ωB97M-V/SMD//B3LYP-D4 run on aqueous cleavage of the Ti-N bond of Ti(OH)3-NHTi(OH)3 (a cluster model of the oxidised surface of a nitride of Ti) by two HF, microsolvated by 3 additional H2O, c(preassociated etchant) = 1 mol/L, entering ligand first adds to the metal center (remark: this method missed its lab check; no saddle was found, so a constrained structure stands in for it; includes the metal's uptake of water; the metal may hold too few waters; forms with a further bridge, which can be much lower, were left out) finished: ΔE_el of the Ti–N bond-breaking transition state TS3 vs. separated reactants = -142.0 kJ mol⁻¹
ωB97M-V/SMD//B3LYP-D4 run on Si-N bond breaking by H3PO4(aq) in a cluster model of polysilazane or H-rich silicon nitride (SiH2(NH2)-NHSiH3), microsolvated by 3 extra waters, 1 mol/L etchant, associative route (remark: this method missed its lab check; no saddle was found, so a constrained structure stands in for it) finished: ΔE_el of the Si–N bond-breaking transition state TS3 vs. separated reactants = -74.8 kJ mol⁻¹
ωB97M-V/SMD//B3LYP-D4 run on splitting of SiF3-OAs(OH)2 (model cluster for arsenic-doped oxide) at its Si–O bond with H3PO4 as the etchant in aqueous medium, microsolvated by 3 extra waters, 1 mol/L etchant, associative route (remark: this method missed its lab check; a structure keeps a stray imaginary mode) finished: electronic energy ΔE of the third TS (transfer of H) measured from the isolated reactants = -48.3 kJ mol⁻¹
ωB97M-V/SMD//B3LYP-D4 run on aqueous cleavage of the Zn-O bond of Zn(OH)(H2O)2-OGa(OH)2(H2O) (a cluster model of an oxide of In, Ga, Zn or Sn, such as IGZO or ITO) by oxalic acid, 3 added explicit waters, c(etchant) = 1 mol/L, via initial addition of the new group to the metal (remark: this method missed its lab check; a structure keeps a stray imaginary mode; includes the metal's uptake of water; the metal may hold too few waters; forms with a further bridge, which can be much lower, were left out) finished: electronic energy ΔE of the third TS (transfer of H) measured from the isolated reactants = -126.5 kJ mol⁻¹